{"formula": "Mg3CdTe4", "sg": "P-43m", "xc": "HSE06 hybrid DFT", "lowest optical phonon at the zone centre (negative if imaginary) [cm⁻¹]": 47.13}
{"formula": "KZrNO5", "sg": "C2/c", "xc": "r2SCAN meta-GGA", "lowest optical phonon at the zone centre (negative if imaginary) [cm⁻¹]": -188.2, "mean electronic relative permittivity": 3.732, "long-wavelength refractive index (mean over directions)": 1.932}